First-principles data

compound	space group	system	theory	remark	result
gas-phase reaction Ni(CH2CHCH2)Cp → Ni(CH2CHCH2) + Cp	-	-	a collision-limit estimate on r2SCAN-D4//PBE0-D3(BJ) with Lindemann falloff	not checked against measurements	log10 of the upper limit to the rate constant in s⁻¹ at 300 °C in 100 Pa of N<sub>2</sub> -16.6
cubic RuAl intermetallic	Pm-3m	iron on an aluminum site at an antiphase domain boundary lying on (112), 1/2[11-1] shift, after a sideways translation away from the ideal geometry	r²SCAN	not checked against measurements	segregation energy at the site closest to the fault plane (negative = bound) -0.205 eV
Cl-terminated α-cristobalite SiO<sub>2</sub>(101) (4.9 Cl/nm²)	-	tricarbonyl(trimethylenemethane)ruthenium adsorbed, in-plane cell area 1.63 nm²	optB88-vdW//r2SCAN+rVV10	not checked against measurements	adsorption energy of the intact molecule, negative when bound -0.60 eV
BaCeO<sub>3</sub> perovskite	-	Pnma, relaxed to zero stress, pseudocubic a ≤ b ≤ c, monodomain, T = 0 K, strain held fixed	GGA-PBEsol	-	static dielectric tensor component ε<sub>aa</sub> 28.5; static dielectric constant along b 27.5; zero-frequency relative permittivity for E ∥ c 27.5
hydroxylated α-Al2O3(0001), with 15.3 bridging OH per nm²	-	recoil ejection of OH from the surface, kick along the outward normal to the group OH as a whole, which has 2 O-Al bonds to the surface and whose O lies 0.86 Å below the highest atom, 1.37 nm² cell at 0 K, one trajectory after a recoil of 8.56 eV	r2SCAN molecular dynamics	the fragment may still share charge with the slab where its flight was stopped	magnetisation integrated within the OH group's atomic spheres at t = 5.57 fs 0.00 μB; magnetisation integrated within the OH group's atomic spheres at t = 11.6 fs 0.00 μB; magnetisation integrated within the OH group's atomic spheres at t = 17.11 fs 0.00 μB; magnetisation integrated within the OH group's atomic spheres at t = 24.38 fs 0.00 μB; magnetisation integrated within the OH group's atomic spheres at t = 32.21 fs 0.00 μB; magnetisation integrated within the OH group's atomic spheres at t = 39.7 fs 0.00 μB
ZrO<sub>2</sub> with the monoclinic P21/c structure, Sr acceptors on 3.12% of the cation sublattice, O-site vacancies (1.56%) providing charge compensation	-	on a (111) polar-phase template at +3% epitaxial strain, in its own energetically favored orientation, one Zr<sub>31</sub>SrO<sub>63</sub> quasirandom configuration	r2SCAN+rVV10	not checked against measurements	pseudocubic short-axis length 5.011 angstrom; middle pseudocubic lattice parameter 5.180 angstrom; largest pseudocubic lattice parameter 5.370 angstrom
ZnO (zinc oxide)	-	v<sub>O</sub>-N<sub>O</sub> complex, lowest-energy configuration for each charge state	HSE06	not checked against measurements	thermodynamic transition level ε(+2/+1) relative to the valence band maximum at a hydrostatic volumetric strain of -1.5% 0.542 eV; thermodynamic transition level ε(+2/+1) relative to the valence band maximum at a hydrostatic volumetric strain of +1.5% 0.611 eV; defect level E(+2/+1) − E<sub>v</sub>, (001) biaxial strain of -2% 0.560 eV; defect level E(+2/+1) − E<sub>v</sub>, (001) biaxial strain of +2% 0.613 eV; (+2/+1) charge transition level above the VBM at -1% strain under uniaxial stress along [100], most favorable defect orientation 0.582 eV; (+2/+1) charge transition level above the VBM at +1% strain under uniaxial stress along [100], most favorable defect orientation 0.579 eV
N in place of one Cu atom in the top plane of the Cu(111) surface	-	N relaxes off the site	BEEF-vdW on rescaled rev-vdW-DF2 geometries	the same calculation in rev-vdW-DF2 missed its lab check on pure metals	substitution energy E<sub>sub</sub> with NH<sub>3</sub> gas minus 3/2 H<sub>2</sub> as the N reservoir and solid Cu as the Cu reservoir 2.95 eV; segregation energy E<sub>seg</sub> with respect to the same type of site at a depth of 4.1 Å (negative if this site is favoured) -0.61 eV